DFT results

## amorphous In-Ga-Zn-O (In:Ga:Zn = 2:1:1), O atom (bonded to 3 In and 1 Zn at 2.04 to 2.25 Å), sample 3, generated by quenching, no defect introduced
HSE06 on r2SCAN geometries results
remark: such values missed their lab check; a learned potential made the glass
quadrupole coupling C_Q of ¹⁷O: -4.20 MHz

## amorphous In-Ga-Zn oxide (In:Ga:Zn = 4:2:3), O atom (bonded to 1 In and 2 Zn; 3.79 Å from the defect) at an O vacancy (charge +2; the missing O was bonded to 1 In, 1 Ga and 1 Zn; nearest metals Zn at 2.1 Å, Ga at 2.4 Å, In at 2.5 Å, In at 3.0 Å and Zn at 3.0 Å)
r²SCAN results
remark: such values missed their lab check; a learned potential made the glass
quadrupole coupling C_Q of ¹⁷O: -3.74 MHz
field-gradient asymmetry η: 0.84

## amorphous In-Ga-Zn-O (In:Ga:Zn = 1:2:1), O atom (bonded to 3 Ga at 1.89 to 1.98 Å), sample 3, generated by quenching, no defect introduced
LAK on r2SCAN geometries results
remark: such values missed their lab check; a learned potential made the glass
quadrupole coupling C_Q of ¹⁷O: 4.22 MHz

## amorphous InGaZnO4 of low density (4.75 g/cm³), O atom (bonded to 3 In and 1 Zn; 3.59 Å from the defect) at interstitial H (charge -1; as a hydroxyl; nearest metals Ga at 2.5 Å, Zn at 2.5 Å, Ga at 2.9 Å, Zn at 2.9 Å and Zn at 3.2 Å)
r²SCAN results
remark: such values missed their lab check; a learned potential made the glass; metals trap two of the electrons, and in HSE06 such forms are almost never as stable as charge +1; includes a lasting rearrangement of the glass; the sign means little, as η is near 1
quadrupole coupling C_Q of ¹⁷O: 3.13 MHz
field-gradient asymmetry η: 0.95

## amorphous In-Zn oxide (In:Zn = 1:1), O atom (of a hydroxyl; neighbours In at 2.12 Å (which has 5 O), In at 2.18 Å (5 O); H at 0.978 Å; 0.98 Å from the defect) at an O vacancy holding two H (charge +2; as one H on metal and a hydroxyl; the missing O was bonded to 3 In and 1 Zn; nearest metals Zn at 1.9 Å, In at 2.2 Å, In at 2.2 Å, In at 2.7 Å and Zn at 3.3 Å)
r²SCAN results
remark: such values missed their lab check; a learned potential made the glass; the structure isn't a minimum in HSE06; the sign means little, as η is near 1
quadrupole coupling C_Q of ¹⁷O: -5.57 MHz
field-gradient asymmetry η: 0.86

## amorphous In-Ga-Zn-O (In:Ga:Zn = 5:1:6), O atom (bonded to 4 Zn at 1.91 to 2.11 Å), sample 4, generated by quenching, no defect introduced
LAK on r2SCAN geometries results
remark: such values missed their lab check; a learned potential made the glass
quadrupole coupling C_Q of ¹⁷O: -1.84 MHz

## amorphous In-Ga-Zn oxide (In:Ga:Zn = 3:1:2), O atom (bonded to 1 In and 3 Zn; 3.33 Å from the defect) at interstitial H (charge +1; as a hydroxyl; nearest metals Zn at 2.2 Å, Ga at 2.5 Å, Ga at 2.8 Å, Zn at 2.8 Å and In at 3.0 Å)
HSE06 on r2SCAN geometries results
remark: such values missed their lab check; a learned potential made the glass
quadrupole coupling C_Q of ¹⁷O: -2.25 MHz

## amorphous In2O3, O atom (bonded to 4 In at 2.09 to 2.32 Å) (the higher in coupling of 2 such), sample 2, generated by quenching, no defect introduced
r2SCAN with semicore states results
remark: such values missed their lab check; a learned potential made the glass
quadrupole coupling C_Q of ¹⁷O: -1.97 MHz

## a-InZnO (In:Zn = 1:3), O atom (bonded to 1 In and 3 Zn; 2.87 Å from the defect) at an O vacancy (charge +2; the missing O was bonded to 4 In; nearest metals In at 2.2 Å, In at 2.5 Å, In at 2.6 Å, In at 2.6 Å and Zn at 2.9 Å)
LAK on r2SCAN geometries results
remark: such values missed their lab check; a learned potential made the glass
quadrupole coupling C_Q of ¹⁷O: -1.97 MHz

## a-InGaO (In:Ga = 3:1), O atom (bonded to 4 In at 2.22 to 2.31 Å), sample 1, generated by quenching, no defect introduced
r2SCAN with semicore states results
remark: such values missed their lab check; a learned potential made the glass
quadrupole coupling C_Q of ¹⁷O: 1.39 MHz

## amorphous In-Ga oxide (In:Ga = 1:5), O atom (bonded to 3 Ga; 1.86 Å from the defect) at interstitial H (charge -1; as a hydroxyl; nearest metals Ga at 2.5 Å, In at 2.6 Å, Ga at 2.7 Å, Ga at 3.0 Å and Ga at 3.1 Å)
HSE06 on r2SCAN geometries results
remark: such values missed their lab check; a learned potential made the glass; metals trap two of the electrons, and in HSE06 such forms are almost never as stable as charge +1
quadrupole coupling C_Q of ¹⁷O: 4.19 MHz